{"formula": "FeRuSi₂", "sg": "P4/mmm", "xc": "r²SCAN", "interband ε2 (3 eV)": 15, "interband ε2 (5 eV)": 7.4}
{"formula": "CaScMgPt₂", "sg": "I4̄m2", "xc": "r²SCAN", "reflectance (450 nm) [%]": 40, "reflectance (550 nm) [%]": 44, "reflectance (633 nm) [%]": 44, "reflectance (650 nm) [%]": 46}